DFT results

compound & space group & system & experiment & theory & remark & calculated band gap [eV] \\
\hline
Ga3AlP4 & R3m & -0.8% uniaxial strain along [0001] & - & HSEsol & - & 2.08 \\
BeHgZn2S4 & I-42m, no. 121 & - & - & AK13 & - & 2.77 \\
LiIBr2 & R-3m, no. 166 & - & - & PBEsol & - & 0.62 \\
AlInGa2S4Se2 & P1, No. 1 & +2.4% [010] uniaxial strain & - & PBEsol & - & 0.60 \\
CuF3 & P6322 & -3% biaxial strain in the (10-10) plane & - & BLYP+D3(BJ) & - & 0.00 \\
SrMgTi2SnO8 & Cm & - & - & SCAN0 & - & 5.65 \\
thallium chloride (TlCl) & Cmcm & - & TlCl (CsCl structure, Pm-3m): band gap = 3.25 eV (4.2 K, indirect, X6+ to R6-) & DD-RSH-CAM & - & 3.51 \\
Zr$_3$C$_2$ & P$\bar{3}$m1 & - & - & HSE06 & - & 0.00 \\
Li$_4$TeS$_3$ & P1 & - & - & B1WC & - & 2.32 \\
strontium orthosilicate (Sr$_2$SiO$_4$) & Fddd & - & - & HSE06 & - & 5.67 \\
Ru$_3$Si & Fm$\bar{3}$m & in the unit cell of Fe$_3$Si & - & PBEsol & - & 0.00 \\
Sn$_2$Se$_3$S & Fmm2 & in the unit cell of Pb$_2$Se$_3$S & - & HISS & - & 0.00 \\
TiNbC & R$\bar{3}$m & - & - & HISS & - & 0.00 \\
Ba$_4$SbP & P4/mmm & in the unit cell of Ba$_4$AsP & - & LDA & - & 0.00 \\
Sr$_2$MgNSb & P4/mmm & - & - & HSE06 & - & 0.00 \\
Al7P5Sb2 & R3m & - & - & PBEsol & doubtful: the gap is so narrow that the bands may be crossed or inverted & 0.07 \\